First-principles data

AlN, substitutional chromium on the aluminum site (Cr_Al), charge 0, spin 3/2, about Cs symmetry, nucleus: Al with 4 N at 1.85 to 1.90 Å, 3.15 Å from the atom with the most spin, mean of 2 alike; r2SCAN on HSE06 geometries (remark: the isotropic part lacks core polarization); ²⁷Al Fermi contact coupling A_iso 5.44 MHz; ²⁷Al dipolar hyperfine coupling b (A∥ = a_iso + 2b) 0.53 MHz
alpha-Al2O3 (R-3c), Ru on Al's site, charge 0, spin 1/2, about C3 symmetry, nucleus: Al with 6 O at 1.85 to 1.97 Å, 2.81 Å from the atom with the most spin, mean of 3 alike; PBEsol on HSE06 geometries (remark: the isotropic part lacks core polarization); ²⁷Al Fermi contact coupling A_iso 7.13 MHz; ²⁷Al dipolar hyperfine coupling b (A∥ = a_iso + 2b) 0.82 MHz